low-temperature Ni3Sn2 was studied in PBEsol, where its density of states within about 0.4 eV of the Fermi level equals 0.553 states/eV per atom.
Within r2SCAN, body-centered cubic Ba is found to have a density of states within about 0.4 eV of the Fermi level of 1.305 states/eV per atom.
Within PBE, Nb on the Te site in trirutile Fe2TeO6 (1 in 4) (remark: not the ground state) is found to have a density of states within about 0.4 eV of the Fermi level of 0.487 states/eV per atom, a spin polarisation near the Fermi level of -57.62 %, a net spin moment of the cell of 25.01 μB and a largest spin moment on one atom of 3.531 μB.
Within r2SCAN, neutral Si on the Ni site (site 1 of 3) in PtNi3Ge2Si2 [Pm, No. 6] (32-atom cell) is found to have a density of states within about 0.4 eV of the Fermi level of 0.336 states/eV per atom.
A neutral Ni vacancy in FeNiP [P-62m] (27-atom cell) was studied in PBEsol, where its density of states within about 0.4 eV of the Fermi level equals 0.652 states/eV per atom, its spin polarisation near the Fermi level equals -47.89 %, its net spin moment of the cell equals 10.71 μB and its largest spin moment on one atom equals 1.429 μB.
Within r²SCAN+rVV10, IrPt3Si4 [Pm, No. 6] is found to have a density of states within about 0.4 eV of the Fermi level of 0.211 states/eV per atom.
Within PBEsol, Au on the Pt site in RuIrPtNiAl4 [Pmmm, No. 47] (1 in 4) is found to have a density of states within about 0.4 eV of the Fermi level of 0.356 states/eV per atom.
Al substituting for In in Na3AgIn2 [Fd-3m] (1 in 8) was studied in AM05 (remark: doubtful), where its density of states within about 0.4 eV of the Fermi level equals 0.340 states/eV per atom.
Within PBE+D3(BJ), neutral interstitial W in WMo2ReS8 [Pmm2, No. 25] (24-atom cell) (remark: doubtful: the cells may differ in a second way, such as a distortion that only some of them made, so their differences needn't come from the stated change) is found to have a density of states within about 0.4 eV of the Fermi level of 0.236 states/eV per atom.
Within LDA, Fe on the vanadium site in MoVS4 [P-6m2, No. 187] (1 in 4) is found to have a density of states within about 0.4 eV of the Fermi level of 0.180 states/eV per atom, a net spin moment of the cell of 0.000 μB and a largest spin moment on one atom of 0.000 μB.
A neutral Pt interstitial in Pt5CdAs [P4/mmm] (28-atom cell) was studied in RPBE (remark: doubtful: the average over energy may be far from the value at the Fermi level itself, and can even change the other way), where its density of states within about 0.4 eV of the Fermi level equals 0.471 states/eV per atom.
Within PBE, ThCr2Si2-type LaPd2As2 is found to have a density of states within about 0.4 eV of the Fermi level of 0.371 states/eV per atom.
Within PBEsol, a neutral Ir vacancy in IrCu [R-3m] (32-atom cell) is found to have a density of states within about 0.4 eV of the Fermi level of 0.976 states/eV per atom.
Zn on the Si site in B20 MnSi (25% Zn) was studied in r2SCAN, where its density of states within about 0.4 eV of the Fermi level equals 0.452 states/eV per atom, its spin polarisation near the Fermi level equals -46.55 %, its net spin moment of the cell equals 10.23 μB and its largest spin moment on one atom equals 2.799 μB.
Within PBE+D3(BJ), a substitutional Ge impurity in black As (1 in 24) is found to have a density of states within about 0.4 eV of the Fermi level of 0.174 states/eV per atom.
Within PBEsol, a neutral H interstitial in CaHgBi [F-43m] (24-atom cell) is found to have a density of states within about 0.4 eV of the Fermi level of 0.500 states/eV per atom.
Within PBEsol, FeNiB2 [Pmn21, No. 31] is found to have a density of states within about 0.4 eV of the Fermi level of 0.484 states/eV per atom.
Within PBE, W on the Hf site in rock-salt HfC [Fm-3m, No. 225] (25% W) is found to have a density of states within about 0.4 eV of the Fermi level of 0.286 states/eV per atom.
Neutral Cr on the Mo site (site 2 of 2) in Mo3CrN4 [P-6m2, No. 187] (32-atom cell) was studied in PBE, where its density of states within about 0.4 eV of the Fermi level equals 0.574 states/eV per atom and its spin polarisation near the Fermi level equals 0.38 %.
Within PBEsol, Si substituting for Ga in GaAlBi2 [P3m1] (under +2% of biaxial strain in the (0001) plane, 11.1% Si) is found to have a density of states within about 0.4 eV of the Fermi level of 0.135 states/eV per atom.
Within PBEsol, Zn substituting for Sn in Cu3Sn [P63/mmc] (1 in 6) is found to have a density of states within about 0.4 eV of the Fermi level of 0.286 states/eV per atom.
Within PBE, Ta3Hf4TiSi8 [Pmm2] is found to have a density of states within about 0.4 eV of the Fermi level of 0.525 states/eV per atom.
SnSi5C4Ge2 [P3m1, No. 156] was studied in GFN1-xTB (tight binding), where its density of states within about 0.4 eV of the Fermi level equals 0.090 states/eV per atom.
Cu on the Fe site in NaFeAs [P4/nmm, No. 129] (12.5% Cu) was studied in PBEsol (remark: doubtful: the cells may be in different spin or electronic states, so their differences needn't come from the stated change), where its density of states within about 0.4 eV of the Fermi level equals 0.603 states/eV per atom, its spin polarisation near the Fermi level equals -4.21 %, its net spin moment of the cell equals 1.828 μB and its largest spin moment on one atom equals 1.606 μB.